First-principles data

formula & symmetry & system & theory & remark & result & experiment \\
\hline
N2SnSr & P4/nmm, #129 & bismuth atom occupying a tin lattice site, site fraction 1/8 & DFT (PBEsol) & doubtful & total spin moment per cell 0.000 μB; largest on-site spin moment 0.000 μB & - \\
ordered Cd0.25Zn0.75S0.5Se0.5 & P3m1, #156 & - & DFT (PBE) & - & hole conductivity effective mass (directional harmonic mean) 0.337 mₑ; shear modulus (VRH average) 24.40 GPa; VRH Young's modulus 64.07 GPa; single-crystal elastic constant C11 88.97 GPa; single-crystal elastic constant C12 41.39 GPa & - \\
Mo3S4SeTe & Cm, #8 & freestanding sheet, layer count 1 & PBE+D3(BJ) & doubtful & IP 5.3 eV & - \\
S4VZr & - & freestanding sheet & r2SCAN meta-GGA & - & magnetic moment per atom 0.2 μB/atom & - \\
Hf2ZrTiO8 & Pm & neutral Li interstitial, 24-atom cell, from the pure elements & MACE-MPA-0 (machine-learned potential) & - & defect formation enthalpy ΔH_f -2.0 eV & - \\
OZn (100) & P4_2/mnm, #136 & slab thickness = 8.3 Å & DFT (PBEsol) & - & IP 5.7 eV & OZn (P63mc): ionisation energy = 7.82 eV (photothreshold) \\
α′-Ag3In & Pm-3m, #221 & germanium atom occupying an indium lattice site, site fraction 1/8 & DFT (PBEsol) & - & ΔE_sub 0.6 eV & - \\
PSc (11-20) & P6_3/mmc, #194 & slab thickness = 5.5 Å & r2SCAN meta-GGA & - & IP 4.2 eV & - \\